First-principles data

| Crystal | System | Method | Remark | Quadrupole coupling eQVzz/h of ⁶³Cu [MHz] |
|---|---|---|---|---|
| rutile tin(IV) oxide | copper dopant on a tin site, charge 0, spin 3/2, about C2v symmetry, nucleus: Cu with 6 O at 1.92 to 2.08 Å, part of the defect and with the most spin | PBEsol on HSE06 geometries | not checked against measurements; the ground state is unsure | 6.05 |
| zinc monoxide (ZnO) | copper dopant on a zinc site complexed with a magnesium dopant on a zinc site, charge +1, spin 1, about C1 symmetry, nucleus: Cu with 4 O at 1.89 to 1.90 Å, part of the defect and with the most spin | r2SCAN on HSE06 geometries | not checked against measurements | -53.8 |